Calculated properties

According to r2SCAN, PtAgO2 in C2/m, No. 12 has an enthalpy of formation of -0.4 eV per atom.
At the r2SCAN level, Fe2NbHf in P4/mmm, No. 123 shows an enthalpy of formation of 0.0 eV per atom.
At the r2SCAN level, PtAcKO3 in C2/m, No. 12 shows an enthalpy of formation of -2.1 eV per atom.
According to r2SCAN, TcRbF6 in R-3m, No. 166 has an enthalpy of formation of -2.6 eV per atom.